Computed values

[r2SCAN-L] MgIr2In (Fm-3m), (110) surface, 11.1 Å film (remark: doubtful: it includes the strain energy of another functional's geometry): γ_surf = 1.6 J m-2